DFT results

compound	case	method	remark	activation energy from the adsorbed reactant [eV]
reaction MoCp(CO)2(NO)* → MoCp(CO)2* + NO* on Mo(110) precovered with 11.4 H per nm²	1.75 nm² cell	r2SCAN+rVV10//rev-vdW-DF2	the same calculation in rev-vdW-DF2 missed its lab check on clean surfaces' barriers; an adsorbed state may be short-lived; only an estimate, as no saddle converged	0.67